First-principles data

GFN1-xTB (tight binding) run on PbSe₂ (lead diselenide) (space group Pa3̄, no. 205), biaxially strained by +2.4% in the (111) plane, cell otherwise fixed (remark: without LO-TO splitting) finished: highest-frequency Γ mode without LO–TO splitting = 290 cm^-1
PET-OMAD-S (machine-learned potential) run on ordered Mg₀.₂₅Hg₀.₇₅Te (space group P4̄3m, no. 215) finished: mixing energy relative to HgTe and MgTe in the F4̄3m structure = 10.61 meV atom⁻¹